Simulation summary

| Crystal | Space group | Theory | Remark | Electron effective mass m* [m_e] |
|---|---|---|---|---|
| HfSn3SSe7 | P3m1 | HSE06+D3(BJ) | - | 0.40 |
| La2 Sb1 Sc1 Te6 | Cm, no. 8 | r2SCAN+D3(BJ) | - | 0.71 |
| ordered In0.5Ga1.5Te5 | Cm, no. 8 | DFT-LDA | - | 0.29 |
| Ca3Tl3Se2SCl3 | Cm | r2SCAN+rVV10 | doubtful | 1.16 |
| SrLaNS | R3m | MGGAC | - | 0.57 |
| Ag1 H2 K1 | R3m, no. 160 | r2SCAN meta-GGA | - | 0.40 |
| CsMg4P2As | P4/mmm | mTASK | - | 0.37 |
| ordered Na0.5Rb0.5O | Imm2, no. 44 | MS-PBEl | - | 0.76 |
| Al1 In1 O6 Sc2 | P2_1/c, no. 14 | DFT (PBEsol) | - | 0.56 |
| Cd1 Cl8 Hg1 Pd1 Rb2 | Cm, no. 8 | mBEEF | - | 2.80 |
| Cs2 Hg1 P2 Rb2 | R-3m, no. 166 | r2SCAN meta-GGA | - | 0.30 |
| Cu1 In2 Li1 Se4 | I-42m, no. 121 | DFT (PBEsol) | doubtful: the gap is so narrow that the bands may be inverted | 0.06 |